DFT results

When cobalt replacing nickel in cubic InNiSn (F-43m, No. 216) (1 in every 8 substituted) is calculated with HSE06 (remark: doubtful: it includes the strain energy of another functional's geometry), the substitution energy is 1.21 eV.

When molybdenum replacing vanadium in orthorhombic VCrB2 (Amm2, No. 38) (1 in every 7 substituted) is calculated with rev-vdW-DF2, the density of states within about 0.4 eV of the Fermi level is 0.557 states/eV per atom.

When chromium replacing molybdenum in hexagonal MoIr3 (P63/mmc, No. 194) (1 in every 6 substituted) is calculated with r2SCAN, the density of states within about 0.4 eV of the Fermi level is 0.654 states/eV per atom.

We ran r²SCAN+D3(BJ)+SOC on the (100) surface of orthorhombic Ga2BAs2Sb (Imm2, No. 44) (film 7.8 angstroms in thickness) (remark: doubtful: it includes the strain energy of another functional's geometry) and found that its surface energy is 0.89 J/m2.